Formula & Space group & experimental value & Method & Calculated energy band gap [eV] \\
\hline
Ga2 S3 & Cmc2$_{1}$ & Ga2 S3 (α, monoclinic, Cc): optical gap = 3.44 eV & DD-RSH-CAM with spin-orbit coupling & 3.94 \\
Ti$_{2}$O$_{3}$(HF)(OH)F·2H$_{2}$O & P-1 & - & HSE06 & 4.34 \\